KGaPb2 in P4/mmm by r2SCAN+rVV10 => ρ_calc 6.59 g/cc, energy relative to competing phases 67 meV per atom, E_coh 2.68 eV/atom, DOS at EF 0.40 per eV per atom
Au8PbSi in P-42m by r²SCAN => ρ_calc 14.83 g/cc, energy relative to competing phases 161 meV per atom, E_coh 3.36 eV/atom, DOS at EF 0.171 per eV per atom
ReAlSi in Imm2 by r²SCAN => ρ_calc 9.94 g/cc, energy relative to competing phases 25 meV per atom, E_coh 5.71 eV/atom
TaNiAs2 in Pnma by r²SCAN => ρ_calc 10.01 g/cc, energy relative to competing phases 167 meV per atom, DOS at EF 0.30 per eV per atom